r2SCAN ΔSCF on r2SCAN+rVV10 geometries run on gaseous (3-dimethylaminopropyl)dimethylindium (InMe2(dmp)), C atom (bonded to 2 H, C and In), gas phase, single molecule (remark: its lab check passed, but lacked some of these elements) finished: core-level C 1s binding energy (from the vacuum level, calibrated to one measured line) = 288.79 eV, core-level C 1s binding-energy shift (relative to C bonded to 4 H in gaseous CH4) = -2.05 eV, initial-state part of the C 1s shift (relative to C bonded to 4 H in gaseous CH4) = -0.41 eV, final-state (screening) part of the C 1s shift (relative to C bonded to 4 H in gaseous CH4) = -1.64 eV
B3LYP-D4/C-PCM with no outer waters run on [Au(C₂O₄)(H₂O)₂]⁺ cation in water, square planar, singlet, ligand bound by 2 carboxyl O; ligand, in any protonation state: oxalate finished: bond length from Au to the ligand's carboxyl O = 1.978 Å, bond length from Au to water = 2.056 Å
transition-state theory on rev-vdW-DF2//r2SCAN+rVV10 run on amorphous SiO2 with 4.1 OH per nm², carrying the product of Ru(chd)(CO)3 → Ru(chd)(CO)2* + CO, reaction Ru(chd)(CO)2* + H2 → RuH(CO)2(chd·H)*, in-plane cell area 1.45 nm², pressure of the gas 10 Pa (remark: not checked against measurements; one patch of a glass that a learned potential made; the precursor's own reaction is doubtful; the slab has a lower form; with estimated vibrations) finished: log10 of the rate constant of the reaction from the adsorbed state in s⁻¹ (250 °C) = -3.9
r2SCAN meta-GGA run on amorphous InGaZnO4 of low density (5.53 g/cm³), O atom (bonded to 2 In and 1 Ga; 3.03 Å from the defect) at interstitial H (charge -1; as a hydroxyl; nearest metals Zn at 2.4 Å, In at 2.5 Å, In at 2.5 Å, In at 2.6 Å and Ga at 2.9 Å) (remark: such values missed their lab check; a learned potential made the glass; it may ionize in a larger cell; metals trap two of the electrons, and in HSE06 such forms are almost never as stable as charge +1) finished: quadrupole coupling C_Q of ¹⁷O = 6.84 MHz, field-gradient asymmetry η = 0.31
rev-vdW-DF2 run on solid Zn(tmeda)(C3H9SSi)2 (C3H9SSi has SMILES C[Si](C)(C)[S-]), molecular solid, space group C2/c, 6 f.u. per primitive cell, ordered approximation to the disordered crystal finished: density = 1.258 g/cm³, lattice constant along the unique axis = 14.178 Å
r2SCAN-D4//ωB97X-D3(BJ) run on gas-phase dissociative electron attachment e⁻ + AuMe(PF3) → Au(PF3) + CH3⁻ (remark: not checked against measurements) finished: thermochemical threshold energy at 0 K = 3.29 eV
transition-state theory on r2SCAN+rVV10 run on a single Cu adatom on Ta(110) under 3% of biaxial compression (remark: not checked against measurements) finished: rate per path of hopping in the easiest direction (25 °C) = 9.2e+06 s⁻¹, rate per path of hopping in the easiest direction (100 °C) = 1e+08 s⁻¹, rate per path of hopping in the easiest direction (250 °C) = 1.5e+09 s⁻¹, rate per path of hopping in the easiest direction (400 °C) = 6.9e+09 s⁻¹
LAK ΔSCF on r2SCAN geometries run on amorphous 1:1:2 indium-gallium-zinc oxide, In atom (with a share of the trapped electrons; neighbours O at 2.13, 2.15, 2.19 and 2.31 Å; nearest metal Zn at 2.72 Å; 4.12 Å from the defect) at interstitial H (charge -1; as a hydroxyl; nearest metals Zn at 2.5 Å, In at 2.6 Å, Zn at 2.6 Å, Zn at 2.9 Å and Zn at 3.0 Å) (remark: not checked against measurements; a learned potential made the glass; it may ionize in a larger cell; metals trap two of the electrons, and in HSE06 such forms are almost never as stable as charge +1; includes a lasting rearrangement of the glass; without the cell's charged background, about 0.2 eV higher per unit of positive charge) finished: core-level In 3d binding-energy shift (relative to its element's mean in the defect-free film) = -0.68 eV